First-principles data

r2SCAN gives NiSi$_3$P$_4$ (I$\bar{4}$2m) a formation energy of -0.30 eV atom⁻¹.
r2SCAN gives B$_5$CN$_4$ (C2/m) a volumetric mass density of 2.20 g cm⁻³, an energy relative to competing phases of 123 meV/atom, a cohesive energy of the solid of 6.77 eV atom⁻¹ and a DOS at E$_F$ of 0.04 per eV per atom.
r2SCAN predicts that zinc-blende germanium carbide (F$\bar{4}$3m) has a rigidity modulus of 162 GPa and a Young's modulus of 378 GPa.
r2SCAN predicts that ordered Lu$_5$BiPtSn$_{3.5}$Ge$_{1.5}$O$_{21}$ (P$\bar{3}$m1) has a rigidity modulus of 105 GPa and a Young's modulus of 268 GPa.
r2SCAN gives ordered Mg$_{0.125}$Zn$_{0.875}$O (Cm) a rigidity modulus of 43 GPa and a Young's modulus of 117 GPa.
Meep, on r²SCAN predicts that W$_2$CuGaAl$_4$ (P222$_1$) has a WGP extinction ratio at 365 nm of 53.8 dB and an optical transmission through the wire-grid polarizer (WGP) at 365 nm of 58 %.
AMSET without the carriers' screening of phonons (r²SCAN's bands fitted to HSE06's, with spin-orbit coupling) gives ordered Na$_2$In$_{0.5}$Ga$_{1.5}$BiSb$_7$ (Pm) (temperature: 600, bands: hse06, carriers: electrons, doping: 19) a fraction of electron scattering due to polar phonons in the pure crystal at 600 K of 83 %, a 1/τ$_{POP}$ (electrons, pure crystal, 600 K) of 55.5 per ps, an electrical conductivity at an electron concentration of 10¹⁹ cm⁻³ and 600 K (AMSET) of 92 S/cm and a Seebeck coefficient calculated with AMSET at 600 K and an electron concentration of 10¹⁹ cm⁻³ of -360 uV/K.
r2SCAN predicts that Ta$_8$WRe$_3$Au$_{12}$ (Pm) has a bulk elastic modulus of 193 GPa.